DFT results

The (11-20) face of YCu2As2 (No. 164) (4.0 Å thick film) was studied in HSE06, where its DOS within ~0.2 eV of E_F equals 0.465 states/eV per atom. The (11-20) face of SnGeSeTe (No. 160) (10.5 Å thick film) was studied in LDA (remark: doubtful: it includes the strain energy of another functional's geometry), where its surface formation energy equals 0.47 J/m2.